Calculations on CoBaKF$_6$ (#166) with r²SCAN+U yield a formation energy of -3.10 eV/atom.

Calculations on Mg$_2$SO$_7$Te (#1) with DFT-r2SCAN yield a formation energy of -1.96 eV/atom.